Simulation summary

When a Zn atom (bonded to 4 O; to 5 O without the defect; 3.49 Å from the defect) at interstitial H (charge -1; as a hydroxyl; nearest metals In at 2.6 Å, In at 2.6 Å, In at 2.7 Å, In at 2.8 Å and In at 3.1 Å) in amorphous InGaZnO_x (In/Ga/Zn molar ratio 10/1/1) is calculated with HSE06 on r2SCAN geometries (remark: such values missed their lab check; a learned potential made the glass; it may ionize in a larger cell; metals trap two of the electrons, and in HSE06 such forms are almost never as stable as charge +1), the electric quadrupole interaction constant C_Q(⁶⁷Zn) is -24.7 MHz.
When the reaction TiCpCl3* → Ti(cyclo[CCHCHCHCH])Cl3* + H* on Si-terminated C54-TiSi2(111) precovered with 13.9 H per nm² (1.36 nm² cell) is calculated with harmonic transition-state theory on rev-vdW-DF2 (remark: this method missed its lab check on clean surfaces' barriers; the surface itself rearranges; the layer rearranges into a higher form than its reference, and a lower one may exist; may include a further rebuilding of the surface; no saddle was found on the path; may be too fast, as any rise to the separated fragments isn't counted), the log₁₀ of the forward rate constant k_f (s⁻¹) at 200 °C is -1.3, the log₁₀ of the forward rate constant k_f (s⁻¹) at 300 °C is 1.2, the log₁₀ of the forward rate constant k_f (s⁻¹) at 400 °C is 2.9 and the base-10 logarithm of the reaction probability per incident gas molecule at 300 °C, if not blocked by the layer is -11.5.
When the band of the symmetric N-H stretch of NH2 bonded to Si (2 modes per cell) at the reacting site after the step N-H* + HfCl4 → N-HfCl3* + HCl on NH2-terminated α-cristobalite SiO2(101) (4.9 NH2/nm²) (1.6 nm² cell) is calculated with HSE06-D3(BJ) (remark: not checked against measurements; one of several forms of this termination; the product may have lower forms), the IR intensity per cell with the field normal to the surface is 17 km/mol.
When the S-Sr pair (S_O–Sr_Hf) in monoclinic hafnia (charge +1, spin 1/2, on the O site with 3 Hf at a mean 2.08 Å, about C1 symmetry, nucleus: S with 2 O at 1.66 to 2.03 Å, 3 Hf at 2.49 to 3.31 Å and 1 Sr at 2.74 Å, part of the defect and with the most spin) is calculated with DD-PBE0 on HSE06 geometries (remark: this charge is never the stable one), the C_Q(³³S) is -48.8 MHz and the local spin population from Voronoi analysis is 0.482 electrons.
When the reaction SbH2* → SbH* + H* (decomposition of an adsorbed fragment; the group's H moves to a surface Ge atom that is two bonds from its site, and its Sb atom bonds to a surface Ge atom that is two bonds from its site) at the two atoms of one dimer (Ge-SbH2 and Ge-H) on clean Ge(001)-(2×1) apart from the reaction site (2.56 nm² cell) is calculated with r2SCAN+rVV10 (remark: not checked against measurements), the reaction energy, E(products) − E(reactants) is -0.31 eV and the ΔE_r (product at best site found) is -0.75 eV.
We ran RPBE on a single Co atom adsorbed on the Au(111) surface at a biaxial tensile strain of 3% (remark: not checked against measurements) and found that its minimum activation energy for surface diffusion by hopping is 0.071 eV and its surface exchange barrier is 0.167 eV.
We ran RPBE//r2SCAN+rVV10 on the reaction Mg* + 2 F* + 2 H(Me2amd)(g) → Mg vacancy + Mg(Me2amd)2(g) + 2 HF(g) (Me2amd = N,N'-dimethylacetamidinate) at a top Mg atom (originally bonded to 5 F) on (110) facet of MgF2 (1.58 nm² cell) (remark: r2SCAN+rVV10 missed its lab check on which materials etch) and found that its energy of the overall reaction per atom removed is 4.81 eV.
When zinc blende GaN with Mg on 25% of the cation sites and Ge on 25% of the cation sites (stress-free, one quasi-random Ga24Mg12Ge12N48 cell) is calculated with r2SCAN (remark: not checked against measurements), the ΔE vs. wurtzite (B4) is 24.4 meV per formula unit.
When Au on Mo's site in 2H-MoTe2 (space group P63/mmc) is calculated with r2SCAN+rVV10 (remark: this charge state isn't settled), the Q_Bader(Au), q = +2 is -0.37 e and the Q_Bader(Au), q = -2 is -0.38 e.
We ran RPBE//rev-vdW-DF2 on WOCl4 on the Si-terminated (112) surface of tetragonal WSi2 bearing 4.8 CH3 species per nm² (1.24 nm² cell) (remark: the same calculation in rev-vdW-DF2 missed its lab check on clean surfaces; includes a transfer of charge that depends on the cell, and is probably overstated) and found that its adsorption energy (negative values indicate binding) is -0.04 eV.
When an O atom (bonded to 2 Si at 1.62 to 1.63 Å with an angle of 139°; 3.2 Å from the defect's centre; 3.5 Å into the amorphous SiO2 from the other interface) at interstitial C (charge -1; spin moment 1 μB; 4.5 Å into the amorphous SiO2 from the interface) in a stack of SiO2/4H-SiC(11-20) is calculated with HSE06 (remark: one small model of the interface), the IAO partial charge on O in the ground state is -0.92 e.
We ran LDA on layered hexagonal (held flat) Zn0.67Mg0.33O with Se on 8.33% of the anion sites (stress-free, one quasi-random Zn32Mg16O44Se4 cell) (remark: the same calculation in HSE06 missed its lab check) and found that its calculated energy gap (counting any defect levels) is 1.25 eV.
We ran binary-encounter-Bethe (BEB) theory on G0W0 levels//ωB97X-D3(BJ) on gaseous Rh(C2H4)2 (name: bis(ethylene)rhodium) (remark: not checked against measurements) and found that its σ_max (total electron-impact ionization) is 20.4 Å² and its electron energy at the peak of the ionisation cross section is 70 eV.
When Si(OEt)4 adsorbed on hydroxylated bixbyite In2O3(111), with 3.4 bridging OH per nm² (coverage 0.56 per nm², intact) is calculated with RPBE-D3//r2SCAN+rVV10 (remark: not checked against measurements), the E_ads (negative for stable adsorption) is -1.06 eV.
When Al(CH3)3 on the Al-terminated CuAl2(001) slab (θ phase, initial I adatom density 6.8 per nm²) (1.46 nm² cell) is calculated with rev-vdW-DF2 (remark: the surface itself rearranges), the intramolecular Al–C bond length of the adsorbed species is 1.98 Å.
We ran HISS on interstitial Ge near the interface of HfO2/SiO2 on Si0.75Ge0.25(001) strained to Si (1.4 Å into the amorphous SiO2 from interface 4, the lower (001) face of Si0.75Ge0.25 against SiO2, bonded to 3 O at charge +2, bonded to 1 H + 1 O + 2 Si at charge 0) (remark: one site in one model; one charge is only metastable; the defect moves or rebonds away from this site; not converged with the cell's size; its depth differs with its charge; the same calculation in HSE06 missed its lab check) and found that its energy of the +1/0 transition level relative to the valence-band edge of Si0.75Ge0.25 is -2.14 eV.